DFT results

Zr2SnPtS8, sheet by DFT-PBE → electron affinity 5.46 eV